Compound & Symmetry & System & Method & Remark & Result \\
\hline
CaPbTe$_{2}$ & #123 & neutral antisite Pb on the Ca sublattice, 32-atom cell, from the pure elements & GGA-PBE & doubtful & defect formation energy 2.53 eV \\
ordered Ga$_{1.5}$In$_{0.5}$O$_{3}$ & #1 & - & GGA-PBEsol & - & density 6.021 g/cm³; mean distance to the nearest neighbour 1.880 Å; mean distance from In to its 4 nearest neighbours 2.139 Å \\
WRuN & #129 & neutral N vacancy, 24-atom cell, from the pure elements & LDA & doubtful: it includes the strain energy of another functional's geometry & defect formation energy 1.27 eV \\
diamond (carbon) & - & (111) surface plane, 16.4 Å film, hydrogen-capped & LDA & doubtful: it includes the strain energy of another functional's geometry & surface energy relative to the bulk and H2 molecules -1.060 J/m² \\